crystal  case  method  remark  adsorption energy for molecular (undissociated) adsorption, negative if favorable [eV]
clean Cu(111)  (cyclopentadienyl)tris(dimethylamido)hafnium adsorbed on a full inhibitor layer of 3-hexyne (bound by hexyne → C6H9* + ½ H2; 2.7 per nm²), less one molecule per cell,, in-plane cell area 1.48 nm²  rev-vdW-DF2//r2SCAN+rVV10  not checked against measurements  -0.84
methylated amorphous SiO2 (a model of SiOCH), with 2.8 Si-CH3 and 1.4 OH per nm²  tris(acetylacetonato)ruthenium adsorbed on a full inhibitor layer of bis(dimethylamino)dimethylsilane (bound by SiMe2(NMe2)2 + H* → SiC4H12N* + C2H7N; 0.7 per nm²), 1.45 nm² cell  rev-vdW-DF2//r2SCAN+rVV10  not checked against measurements; crowded by its periodic images; one patch of a glass that a learned potential made; the slab may have a lower form  -0.95
clean W(110)  tetrakis(dimethylamido)hafnium adsorbed on a full inhibitor layer of aniline (bound by aniline → C6H6N* + ½ H2; 2.0 per nm²), less one molecule per cell,, in-plane cell area 1.48 nm²  rev-vdW-DF2//r2SCAN+rVV10  not checked against measurements  -2.03
clean Ru(0001)  (1-ethyl-1,4-cyclohexadiene)(ethylbenzene)ruthenium adsorbed on a full inhibitor layer of acetic acid (bound by AcOH → C2H3O2* + ½ H2; 7.6 per nm²), less one molecule per cell,, in-plane cell area 1.57 nm²  r2SCAN+rVV10  not checked against measurements  -0.60
amorphous Al2O3 with 7.2 OH/nm²  isopropanol adsorbed, in-plane cell area 1.11 nm²  optB88-vdW//r2SCAN+rVV10  not checked against measurements; one patch of a glass that a learned potential made; the slab has a lower form  -1.26
amorphous HfO2 with 6.7 OH per nm²  tetrakis(ethylmethylamido)hafnium adsorbed on a full inhibitor layer of butylphosphonic acid (bound by BuPO3H2 + OH* → PC4H10O3* + H2O; 3.3 per nm²), 1.19 nm² cell  rev-vdW-DF2//r2SCAN+rVV10  not checked against measurements; one patch of a glass that a learned potential made  -0.72
a-Si3N4 surface bearing 4.3 NH2 groups and 4.3 NH groups per nm²  tricarbonyl(2,3-dimethylbutadiene)ruthenium adsorbed, in-plane cell area 1.16 nm²  r2SCAN+rVV10  not checked against measurements; one patch of a glass that a learned potential made; the slab has a lower form  -0.78
bare TiN(100)  MoO2Br2 adsorbed on a full inhibitor layer of aniline (bound by aniline → C6H6N* + ½ H2; 4.5 per nm²), 1.78 nm² cell  rev-vdW-DF2//r2SCAN+rVV10  not checked against measurements; it binds more strongly between the inhibitors; its electronic state is in doubt  -0.37
bare Mo(110)  trimethylgallium adsorbed on a full inhibitor layer of aniline (bound by aniline → C6H6N* + ½ H2; 2.6 per nm²), 1.54 nm² cell  rev-vdW-DF2//r2SCAN+rVV10  not checked against measurements  -0.60